DFT results

Compound  System  Functional  Remark  Infrared intensity per cell, sum of the two in-plane polarizations [km/mol]
OH-terminated α-cristobalite SiO2(101) with 4.9 single Si-OH groups per nm²  band of the bend of CH bonded to two C and Ir (the 6th highest in wavenumber of 8 such; one mode per cell) at the reacting site after the step O-H* + Ir(EtCp)(cod) → O-Ir(cod)* + EtCpH (cod = 1,5-cyclooctadiene), cell area 1.6 nm²  DFT-PBEsol  not checked against measurements; another conformer than in r2SCAN+rVV10; the product may have lower forms; rough, from few k-points  16